Computed values

Q: What does r2SCAN give for monoclinic ordered Sn<sub>0.5</sub>Ge<sub>0.5</sub> (space group Cm, monoclinic)?
A: The lattice constant a is 22.51 Å, the lattice constant b is 4.320 Å, the lattice constant c is 6.154 Å, the density is 5.514 g/cm³, the mean distance to the nearest neighbour is 2.584 Å and the β of the conventional cell is 105.7 °.

Q: What does r2SCAN+rVV10 give for copper replacing germanium in orthorhombic germanium selenide (1 out of 16)?
A: The lattice constant a is 11.03 Å, the lattice constant b is 3.786 Å, the lattice constant c is 4.549 Å, the mean distance from the doped site to its 3 nearest neighbours is 2.318 Å and the change in volume per atom is -0.181 %.

Q: What does r2SCAN give for gallium replacing platinum in tetragonal Ni<sub>9</sub>Pd<sub>2</sub>Pt (space group P4/mmm, tetragonal) (1 out of 4)?
A: The lattice constant a is 3.609 Å, the lattice constant c is 10.82 Å, the mean distance from the doped site to its 12 nearest neighbours is 2.529 Å and the change in volume per atom is -0.422 %.

Task: estimate the HSE06+D3 result for monoclinic InBiTe<sub>3</sub> (space group P2<sub>1</sub>/m, monoclinic).
Answer: lattice constant a 8.700 Å, lattice constant b 4.379 Å, lattice constant c 10.99 Å, density 5.869 g/cm³, mean distance to the nearest neighbour 2.790 Å and β of the conventional cell 107.3 °

Task: estimate the r2SCAN result for tetragonal Al<sub>5</sub>Rh<sub>2</sub>Hf (space group I4/mmm, tetragonal).
Answer: lattice constant a 4.062 Å, lattice constant c 14.84 Å, density 7.045 g/cm³, mean distance to the nearest neighbour 2.569 Å and shortest distance between two atoms 2.468 Å

Task: estimate the r2SCAN result for monoclinic Ga<sub>2</sub>Ag<sub>3</sub>Sc<sub>2</sub> (space group C2/m, monoclinic).
Answer: lattice constant a 4.117 Å, lattice constant b 19.01 Å and lattice constant c 3.249 Å

Task: estimate the PBEsol result for trigonal GaNbF<sub>6</sub> (space group P312, trigonal).
Answer: lattice constant a 5.617 Å and lattice constant c 5.452 Å

Task: estimate the r2SCAN result for Pb substituting for Bi in PtPd4Bi (space group C2/m) (1 in 6).
Answer: lattice constant a 4.941 Å, lattice constant b 8.591 Å, lattice constant c 4.893 Å, mean distance from the doped site to its 12 nearest neighbours 2.852 Å and change in volume per atom -0.216 %

Task: estimate the r2SCAN result for As substituting for Se (site 1 of 2) in Hg4SSe3 (space group Pmm2) (1 in 12).
Answer: lattice constant a 4.304 Å, lattice constant b 8.616 Å, lattice constant c 6.151 Å, mean distance from the doped site to its 4 nearest neighbours 2.552 Å and change in volume per atom -0.441 %

Task: estimate the r2SCAN result for zinc replacing thallium in orthorhombic thallium cadmium chloride (space group Imma, orthorhombic) (1 out of 6).
Answer: lattice constant a 7.347 Å, lattice constant b 10.15 Å, lattice constant c 7.439 Å, mean distance from the doped site to its 5 nearest neighbours 2.416 Å and change in volume per atom 1.512 %

Task: estimate the r2SCAN result for indium replacing cadmium in rhombohedral SnCdAsSb (space group R3m, rhombohedral) (1 out of 7).
Answer: lattice constant a 4.489 Å, lattice constant c 21.92 Å, mean distance from the doped site to its 4 nearest neighbours 2.724 Å and change in volume per atom 0.624 %

Task: estimate the r2SCAN result for monoclinic CuIrLa (space group C2/m, monoclinic).
Answer: lattice constant a 9.210 Å, lattice constant b 5.679 Å and lattice constant c 5.018 Å

Task: estimate the r2SCAN result for calcium replacing magnesium (2-fold site) in orthorhombic Au<sub>2</sub>Mg<sub>5</sub>Ba (space group Immm, orthorhombic) (1 out of 20).
Answer: lattice constant a 4.443 Å, lattice constant b 8.290 Å, lattice constant c 10.96 Å, mean distance from the doped site to its 2 nearest neighbours 2.851 Å and change in volume per atom 2.242 %

Q: What does r2SCAN give for phosphorus replacing carbon in trigonal NbTaCN (space group P3m1, trigonal) (1 out of 9)?
A: The lattice constant a is 3.020 Å, the lattice constant c is 5.786 Å, the mean distance from the doped site to its 6 nearest neighbours is 2.371 Å and the change in volume per atom is 2.353 %.

Q: What does HSE06 give for lithium replacing sodium (site 1 of 2) in orthorhombic TlNa<sub>4</sub>I<sub>5</sub> (space group Immm, orthorhombic) (1 out of 12)?
A: The lattice constant a is 4.607 Å, the lattice constant b is 6.704 Å, the lattice constant c is 23.40 Å, the mean distance from the doped site to its 6 nearest neighbours is 3.145 Å and the change in volume per atom is -1.320 %.

Task: estimate the r2SCAN result for cubic caesium hexachloroosmate (space group Fm-3m, cubic).
Answer: lattice constant a 10.28 Å
When Cs2OsCl6 (Fm-3m) is measured, a = 10.21 Å.

Task: estimate the r2SCAN result for aluminum replacing indium in InZr<sub>2</sub>N MAX phase (1 out of 8).
Answer: lattice constant a 3.283 Å, lattice constant c 14.87 Å, mean distance from the doped site to its 12 nearest neighbours 3.181 Å and change in volume per atom -0.750 %

Task: estimate the r2SCAN result for tetragonal MoW<sub>2</sub>Nb<sub>3</sub> (space group P4/mmm, tetragonal).
Answer: lattice constant a 3.223 Å, lattice constant c 9.689 Å, density 12.25 g/cm³, mean distance to the nearest neighbour 2.791 Å and mean distance from Nb to its 8 nearest neighbours 2.793 Å

Q: What does r2SCAN give for lead replacing indium in cubic InRhFeHf (space group F-43m, cubic) (1 out of 8)?
A: The lattice constant a is 6.432 Å, the mean distance from the doped site to its 8 nearest neighbours is 2.832 Å and the change in volume per atom is 5.534 %.

Task: estimate the r2SCAN result for TaV5C6 (space group C2/m).
Answer: lattice constant a 5.158 Å, lattice constant b 8.936 Å, lattice constant c 5.151 Å, density 7.532 g/cm³, mean distance to the nearest neighbour 2.066 Å and β of the conventional cell 109.5 °

Task: estimate the r2SCAN result for Ta5Ni4P4 (space group P-1).
Answer: lattice constant a 3.503 Å, lattice constant b 7.209 Å and lattice constant c 7.209 Å

Task: estimate the r2SCAN result for oxygen replacing nitrogen in hexagonal nickel nitride (space group P6<sub>3</sub>22, hexagonal) (1 out of 6).
Answer: lattice constant a 4.591 Å, lattice constant c 4.244 Å, mean distance from the doped site to its 6 nearest neighbours 1.934 Å and change in volume per atom 0.889 %

Q: What does r2SCAN give for cobalt replacing chromium in cubic NbCrBa<sub>2</sub>O<sub>6</sub> (space group Fm-3m, cubic) (1 out of 4) (remark: not the ground state)?
A: The lattice constant a is 8.059 Å, the mean distance from the doped site to its 6 nearest neighbours is 2.040 Å and the change in volume per atom is 0.182 %.

Q: What does r2SCAN give for bromine replacing oxygen (site 3 of 4) in orthorhombic VNbO<sub>5</sub> (space group Pnma, orthorhombic) (1 out of 20)?
A: The lattice constant a is 12.13 Å, the lattice constant b is 5.554 Å, the lattice constant c is 7.039 Å, the mean distance from the doped site to its nearest neighbour is 2.318 Å and the change in volume per atom is 2.605 %.

Task: estimate the r2SCAN result for monoclinic NiCo<sub>6</sub>Ti<sub>5</sub> (space group C2/m, monoclinic).
Answer: lattice constant a 7.393 Å, lattice constant b 11.88 Å and lattice constant c 3.987 Å

Task: estimate the r2SCAN result for In2Al4As3Sb3 (space group P1).
Answer: lattice constant a 4.283 Å, lattice constant b 7.427 Å and lattice constant c 11.33 Å

Q: What does r2SCAN give for Be substituting for Co in C15 TiCo2 (space group Fd-3m) (6.25% Be)?
A: The lattice constant a is 6.562 Å, the mean distance from the doped site to its 6 nearest neighbours is 2.268 Å and the change in volume per atom is -0.747 %.

Task: estimate the r2SCAN result for aluminum replacing boron (site 3 of 5) in monoclinic B<sub>5</sub>N<sub>3</sub>As<sub>2</sub> (space group Cm, monoclinic) (with 20% aluminum).
Answer: lattice constant a 10.05 Å, lattice constant b 2.840 Å, lattice constant c 7.598 Å, mean distance from the doped site to its 2 nearest neighbours 1.888 Å and change in volume per atom 8.843 %

Q: What does PBEsol give for molybdenum replacing titanium (8-fold site) in orthorhombic Co<sub>5</sub>Ti<sub>3</sub> (space group Cmmm, orthorhombic) (1 out of 12)?
A: The lattice constant a is 6.442 Å, the lattice constant b is 7.617 Å, the lattice constant c is 3.845 Å, the mean distance from the doped site to its 8 nearest neighbours is 2.428 Å and the change in volume per atom is 0.324 %.

Q: What does r2SCAN give for hexagonal Ta<sub>3</sub>HfC<sub>2</sub> (space group P6<sub>3</sub>/mmc, hexagonal)?
A: The lattice constant a is 3.134 Å and the lattice constant c is 20.24 Å.

Q: What does r2SCAN give for Ti substituting for Ni in Ni2In3 (space group P-3m1) (1 in 12)?
A: The lattice constant a is 4.424 Å, the lattice constant c is 5.323 Å, the mean distance from the doped site to its 11 nearest neighbours is 2.800 Å and the change in volume per atom is 2.555 %.

Task: estimate the r2SCAN result for tetragonal Ga<sub>2</sub>MoTi<sub>2</sub> (space group P4/mbm, tetragonal).
Answer: lattice constant a 6.769 Å and lattice constant c 3.416 Å